First-principles data

When tetragonal ZrO2 in P42/nmc with Y at 12.5% and Ge at 6.25% of the cation sites and O vacancies at 3.12% of the O sites for charge neutrality (σ = 0, single SQS configuration, Zr26Y4Ge2O62) is calculated with r2SCAN+rVV10, the average bond length of Zr is 2.154 Å.